AlAs₄GaInSc (space group Pm), at 1 GPa / DFT-PBEsol / me*: 0.09 m_0
RbSeO2F (space group P21/m) / DFT-PBEsol (remark: doubtful) / me*: 1.07 m_0